{"compound": "TiWSi4", "space_group": "Amm2", "method": "GGA-PBE", "heat of formation [eV/atom]": -0.22}
{"compound": "orthorhombic BrNNb", "space_group": "Pmn21, no. 31", "method": "DFT-LDA", "remark": "doubtful: it includes the strain energy of another functional's geometry", "heat of formation [eV/atom]": -1.10}
{"compound": "cubic CLu2NSc6", "space_group": "Fm-3m, no. 225", "method": "PET-OMat-S (machine-learned potential)", "heat of formation [eV/atom]": -0.35}
{"compound": "monoclinic ordered ZrS1.25Se0.75", "space_group": "Pm, no. 6", "method": "r²SCAN", "remark": "doubtful: it includes the strain energy of another functional's geometry", "heat of formation [eV/atom]": -1.71}
{"compound": "orthorhombic ordered Zr0.5Ti0.5Si", "space_group": "Pmmm, no. 47", "method": "r²SCAN", "remark": "doubtful: it includes the strain energy of another functional's geometry", "heat of formation [eV/atom]": -0.51}
{"compound": "trigonal calcium lead antimonide CaPb2Sb2", "space_group": "P-3m1, no. 164", "method": "LAK", "remark": "doubtful: it includes the strain energy of another functional's geometry", "heat of formation [eV/atom]": -0.26}
{"compound": "orthorhombic ordered Mg0.75Zn0.25F2", "space_group": "Pmmm, no. 47", "method": "SevenNet-l3i5+D3(BJ) (machine-learned potential)", "heat of formation [eV/atom]": -3.30}
{"compound": "hexagonal Hf-V compound Hf7V", "space_group": "P-6m2, no. 187", "method": "GGA-PBEsol", "remark": "doubtful", "heat of formation [eV/atom]": 0.11}